Simulation summary

DFT-r2SCAN predicts that Cu2Au6In (Immm) (remark: doubtful: the cell and its end members may not have kept one structure) has an energy relative to the composition-weighted average of Cu₈In and Au₈In in their I4/mmm forms of -20.97 meV atom⁻¹.